Simulation summary

crystal; symmetry; case; functional; remark; result; measured
Co6Pd; C2/m; under biaxial strain of -2% in the (100) plane; GGA-PBEsol; -; "maximum first-shell Pd–neighbour separation r_max 2.529 Å; out-of-plane strain ε_⊥ for the (100) orientation 2.221 %"; -
alpha-NaN3; -; at 4.5 gigapascals; GW (G₀W₀@PBE); -; calculated minimum direct energy gap 8.158 eV; -
NaLaMn2F8; I422; -; r²SCAN; -; maximum spin magnetic moment on a single atom 4.630 μ_B; -
Al2MnNi; P4/mmm; -4.5% (100) biaxial strain, out-of-plane dimension fixed; MACE-MPA-0 (machine-learned potential); -; "strain energy 52.66 meV atom⁻¹; mean in-plane normal stress in the tension-positive convention -16.60 GPa"; -
GeSi3O8; P321; P321 site ordering, fraction of unlike pairs = 50%; r²SCAN; -; ΔH_f -2.71 eV atom⁻¹; -
CdHgO2; P4/mmm; under uniaxial strain of +1.5% in the [100] direction; GGA-PBEsol; -; "N(E) within ~0.2 eV of E_F 0.168 states/eV per atom; mean Fermi speed 3.684 10⁵ m/s; strain energy 0.750 meV atom⁻¹; tension-positive uniaxial stress 1.244 GPa"; -
Hg2SSe; P3m1; -; PET-OMAD-S (machine-learned potential); -; volume 27.0 Å³/atom; -
rutile TiO2; -; -; r²SCAN; -; calculated E_gap 2.20 eV; band gap 3.0 eV (rutile, bulk)
HfSi3C3Sn; P3m1; -; rev-vdW-DF2; -; ΔH_f 0.17 eV atom⁻¹; -
In3GaTe4; P3m1; under biaxial strain of +2% in the (0001) plane; CHGNet 0.3.0+D3(BJ) (machine-learned potential); -; "strain energy 1.412 meV atom⁻¹; mean in-plane normal stress in the tension-positive convention 0.294 GPa"; -
Ga5InN6; P3m1; -; LDA; doubtful: it includes the strain energy of another functional's geometry; ΔH_f -0.58 eV atom⁻¹; -
Sb4S3SeTe2; -; sheet, +1.2% uniaxial strain in its plane, at right angles to a shortest lattice vector; HSE06@PBE; -; calculated E_gap 1.04 eV; -